Calculated properties

crystal  symmetry  case  functional  remark  formation energy [eV]
ordered Sn₀.₃₁₂₅Ge₀.₁₂₅Si₀.₅₆₂₅  No. 1  neutral Vac_Si center (site 6 of 9), pure-element reservoirs, 32-atom supercell  PET-OMAD-S (machine-learned potential)  -  1.67
AlGa₂N₃  No. 6  neutral Vac_N center (site 6 of 6), pure-element reservoirs, 24-atom supercell  PET-MAD-S 1.6 (machine-learned potential)  -  2.87
Zn₈ScMg₃  No. 156  neutral Vac_Mg center (next to 4 Mg and 12 Zn), pure-element reservoirs, 36-atom supercell  PET-OMat-S (machine-learned potential)  -  0.95
ordered TiMo₄Ge₁.₅Si₁.₅  No. 1  neutral Vac_Ti center, pure-element reservoirs, 32-atom supercell  DFT-LDA  doubtful: it includes the strain energy of another functional's geometry  2.86